Within LAK, Mg$_{4}$Cd$_{4}$Se$_{3}$S$_{5}$ (P-4m2, #115) is found to have a volume per atom of 26 Å³/atom.

Within DFT-r2SCAN, zirconium nickel tin half-Heusler is found to have a magnetic moment of 0.0 μB/atom.

The (100) surface plane of BiCu$_{2}$SbSe$_{2}$S$_{2}$ (Pmn2$_{1}$, #31) was studied in r²SCAN+D4, where its surface energy equals 0.5 J m-2.

Within r²SCAN+rVV10, the (0001) surface of BeCO3 (P63/m) is found to have a surface energy of 0.1 J m-2.

Within DFT-r2SCAN, TiTaAuN (P-3m1, #164) is found to have a bulk elastic modulus of 207 GPa.

Within DFT-r2SCAN, Ac$_{2}$AsSe (Fd-3m, #227) is found to have a volume per atom of 33 Å³/atom.

Within r²SCAN+rVV10, BiAlSnO$_{6}$ (P4$_{2}$nm, #102) is found to have a shear modulus G of 98 GPa and an E of 253 GPa.

The (312) surface of Lu12Zr10GeSiO42 (Cm) was studied in DFT-r2SCAN, where its surface energy equals 1.1 J m-2.

Within DFT-r2SCAN, Mn$_{5}$Pt$_{5}$Sb$_{4}$ (I-4, #82) (remark: the magnetic order is undecided) is found to have a max. atomic moment of 4.26 μB, a saturation magnetic polarisation J$_{s}$ of 0.00 T, an abs((N_↑ − N_↓)/(N_↑ + N_↓)) at E$_{F}$ of 0.00 % and a lowest energy among non-FM spin configurations, referenced to FM of -4 meV per magnetic atom.

Within r²SCAN+rVV10, NaSiO(OH)$_{3}$ (P-31c, #163) is found to have a volume per atom of 10 Å³/atom.

Ir2Si (Pnma) was studied in the RPA on two polymorphs (on r²SCAN's orbitals), where its random-phase approximation (RPA) energy referenced to the alternative crystal structure equals -65 meV atom⁻¹.

Within r²SCAN+rVV10, (AsH3)(H2S)7(As4S4)4 (P1) is found to have a shear modulus G of 5 GPa and an E of 12 GPa.

Within DFT-r2SCAN, FeGeO$_{3}$ (iron metagermanate) (C2/m, #12) (remark: the magnetic order is undecided) is found to have a magnetic moment of 0.8 μB/atom.

The (0001) surface of rhombohedral YOF (R-3m) was studied in DFT-r2SCAN, where its valence band maximum below the vacuum level equals 6.7 eV.

Within DFT-r2SCAN, HfTi2Nb2C4As (R-3m) is found to have a surface energy of the most stable facet and termination in the C-rich limit of 1.37 J m-2 and a work function Φ for the most stable facet and termination at the C-rich limit of 3.79 eV.

The (001) surface plane of LuTiSi (I4/mmm, #139) was studied in DFT-PBEsol, where its vacuum work function equals 3.2 eV.